Calculated properties

| crystal | space group | method | density of states N(E) averaged over approximately EF ± 0.2 eV [states/eV per atom] |
|---|---|---|---|
| WReTe4 | P-6m2 | SCAN | 0.510 |